The (101̄0) face of CrAs (space group P6₃/mmc) was studied in r²SCAN, where its adsorption energy of NH₂ calculated with the r²SCAN functional equals -1.50 eV.